First-principles data

formula, symmetry, case, theory, remark, "lowest resonant phonon-scattering frequency (sharp or broad, from the scattering phase shifts) [THz]"
3C-SiC, F-43m, "Na on Si's site, neutral, 3 unpaired electrons", r2SCAN + T-matrix, not checked against measurements; leaves out scattering by the defect's spin or reorientation; the change in the bonds probably reaches beyond the atoms calculated, 5.2